compound; symmetry; system; method; result
ScCrBr₆; P3̄1c, trigonal; elements: metals; r2SCAN+U+rVV10; lowest antisite pair formation energy -0.11 eV
PdSbAs; Pmn2₁, orthorhombic; -; r2SCAN+rVV10; bulk modulus B 109 GPa
VCrB₂; Amm2, orthorhombic; -; anisotropic Eliashberg theory in r2SCAN; Tc (anisotropic Eliashberg, r2SCAN, any SOC correction included) 2.4 K
SrMo2O4(AsO4)2; P21/c; (010) surface; r2SCAN; valence band maximum below the vacuum level 7.97 eV
LiSb₂Te₄; R3̄m, rhombohedral; -; Eliashberg theory (on r2SCAN's linear response, with PBEsol's spin-orbit correction); "electron–phonon coupling constant times mean square phonon energy (r2SCAN, including any spin–orbit correction) 52 meV²; Allen-Dynes logarithmic average frequency ωln (r2SCAN, any SOC correction included) 8.0 meV"
Ba₃AsP₂; P6̄2m, hexagonal; carriers: electrons, per-atom: 0.1; PBEsol; "Tc at 0.1 e/atom electron doping 1.2 K; superconducting critical temperature Tc at an electron doping of 0.1 per atom (anisotropic theory) 2.3 K; electron-phonon coupling constant λ at a doping of 0.1 electrons per atom 0.48; ω_log at an electron doping of 0.1 e/atom 11.6 meV"
MgZn₂O₃(100) surface; Cmc2₁, orthorhombic; -; r2SCAN; specific surface energy 1.19 J m-2
TiNb2C2; C2/c; (11-1) surface; r2SCAN; work function φ 3.42 eV
NaCd₄P₃; R3̄m, rhombohedral; -; r2SCAN+rVV10; net magnetic moment μ 0.00 μB per atom
MgNiAl₃(302̄) surface; P2₁/m, monoclinic; without spin polarization; r2SCAN; work function φ 3.61 eV
Ba₅Bi₂O₂; Ima2, orthorhombic; -; MPB, on r2SCAN with the gap of HSE06; shortest anomalous-dispersion wavelength λ_min of a waveguide 1244 nm
Zn4(P2S6)3; C2/m; -; r2SCAN+rVV10; "shear modulus of elasticity 9 GPa; Young's modulus of elasticity 24 GPa"
Zr6CuBi2; P-62m; -; r2SCAN; ΔEf -0.37 eV per atom
anti-ThCr2Si2-type La₂BiO₂; -; wavelength: 555, thickness: 200; PBEsol; "smallest principal plasma frequency ħω_p 0.18 eV; principal plasma energy ratio ħω_p,mid/ħω_p,max 1; photon-energy span of the optically clear window above the lowest-lying plasmon mode 0.32 eV; optical reflectivity at a wavelength of 555 nm 18 %; plasmonic figure of merit −ε′/ε″ at 555 nm 0.00; perceptual lightness L* 49.4"
Sc₂GeTe; R3̄m, rhombohedral; -; HSE06; "crystal density 5.17 g/cm³; E_hull (compound itself excluded from the hull) 24 meV/atom"
CuGeAsS; Pmn21; -; HSE06; net magnetic moment μ 0.00 μB per atom